| Formula | Symmetry | System | Functional | Result |
|---|---|---|---|---|
| Ti$_2$Ni | Fd-3m, No. 227 | +2.4% strain along [001], no Poisson relaxation | MEAM (force field) | energy relative to the unstrained cell 4.786 meV/atom; uniaxial stress, positive in tension 4.176 GPa |
| wurtzite BeTe | P6$_3$mc, No. 186 | (0001) in-plane biaxial strain of -3.6%, no out-of-plane cell relaxation | PBE | energy relative to the unstrained cell 29.62 meV/atom; mean in-plane stress, positive in tension -6.233 GPa |